Computed values

triclinic Mg₂MnN₃ (P-1), -3% [001] uniaxial strain, lateral dimensions fixed by HSE06 (remark: doubtful: the k-points may have missed a band edge, or a crossing of bands) → calculated band gap 2.05 eV
orthorhombic CsRbMgI₄ (Cmmm) by r²SCAN → mean electron mass 0.48 electron masses
hexagonal HfCuPb (P6₃/mmc) by PET-OMat-S (machine-learned potential) → energy of formation 0.07 eV per atom
orthorhombic ZrTa₄Mo (Amm2), (010) biaxial strain, ε = +1.5% by WC → calculated band gap 0.00 eV
Pb2SeS3 (Pma2) by GGA-PBEsol → energy relative to the Fmm2 order -0.537 meV/atom
hexagonal UFe₆Ge₆ (P6/mmm) by HSE06 (remark: doubtful) → energy of formation -0.19 eV per atom
monoclinic C₂H₉N₄O₄Sb (Cc) by SevenNet-0+D3(BJ) (machine-learned potential) → energy of formation -0.73 eV per atom
tetragonal ordered Ga₀.₆Al₀.₄As (I-4m2), uniaxial [100] strain of +1.5% by TPSS → volume 23.5 Å³ per atom
tetragonal LaAgSbF (P4/nmm), -3% [001] uniaxial strain, lateral dimensions fixed by GGA-PBEsol → density of states within about 0.2 eV of the Fermi level 0.036 states/eV per atom, energy relative to the unstrained cell 5.752 meV/atom, uniaxial stress, positive in tension -2.834 GPa
trigonal Hf₂Pt₃Si₄ (P-3m1) by vdW-DF-C09 → density of states within about 0.2 eV of the Fermi level 0.360 states/eV per atom
triclinic C₃₀H₂₀ (P-1), 2 GPa by HSE06+D3 → calculated smallest direct gap 2.100 eV
monoclinic Mo₅Ni₂ (C2/m) by GGA-PBEsol → volume 14.1 Å³ per atom
monoclinic WReS₂Te₂ (Cm), 2 GPa by HSE06+D3(BJ) → volume 19.3 Å³ per atom
tetragonal BaCeCo₂O₆ (P4/mmm), 4 GPa by GGA-PBEsol → change in volume -2.584 %
monoclinic Co₃Ni₃Ge₂Si₄ (Pm) by BEEF-vdW (remark: doubtful: the average over energy may be far from the value at the Fermi level itself, and can even change the other way) → density of states within about 0.4 eV of the Fermi level 0.563 states/eV per atom
Nb2FeCoNi2GaAl (Pmm2) by r²SCAN → energy of formation -0.34 eV per atom